{"formula": "Ga₃Al₅As₈", "sg": "P3m1, trigonal", "case": "point defect Ge_Ga (site 2 of 3), 1 of 9 replaced", "xc": "MACE-MPA-0 (machine-learned potential)", "substitution energy E_sub [eV]": 0.81}